DFT results

Compound  Case  Method  Remark  Result
pristine W(110)  reaction [C4H9O3P]H* + HfCp2Me2 → [C4H9O3P]Hf(C5H5)2Me* + CH4 (HfCp2Me2 = bis(cyclopentadienyl)dimethylhafnium) at a full inhibitor layer of butylphosphonic acid (bound by BuPO3H2 → PC4H10O3* + ½ H2; 5.4 per nm²), less one molecule per cell,, 1.48 nm² supercell, gas pressure 10 Pa  transition-state theory on optB88-vdW//r2SCAN+rVV10  not checked against measurements; its electronic state is in doubt; the reference layer relaxed to a lower form; with estimated vibrations  Arrhenius activation energy of the reaction from the adsorbed state at 250 °C 1.61 eV; decadic logarithm of the rate coefficient in s⁻¹ for reaction out of the adsorbed state at 250 °C -5.5
methylated amorphous SiO2 (a model of SiOCH), with 2.8 Si-CH3 and 1.4 OH per nm²  reaction O-H* + RuCpEt(CO)2 → O-RuEt(CO)2* + CpH (RuCpEt(CO)2 = dicarbonyl(cyclopentadienyl)(ethyl)ruthenium) at a full inhibitor layer of (dimethylamino)trimethylsilane (bound by SiMe3(NMe2) + H* → SiC3H9* + C2H7N; 0.7 per nm²), 1.45 nm² cell, gas at 10 Pa  transition-state theory on rev-vdW-DF2//r2SCAN+rVV10  not checked against measurements; one patch of a glass that a learned potential made; the slab may have a lower form; with estimated vibrations  Arrhenius activation energy of the reaction from the adsorbed state at 250 °C 1.55 eV; decadic logarithm of the rate coefficient in s⁻¹ for reaction out of the adsorbed state at 250 °C -2.5; common logarithm of the rate coefficient for the reverse process (per second) at 250 °C 10.2; Arrhenius activation energy of the gaseous product's desorption step, 250 °C 0.70 eV; log10 k_des (k_des in s⁻¹) for the gaseous product at 250 °C 10.7; log10 of the reaction probability at 250 °C -16.2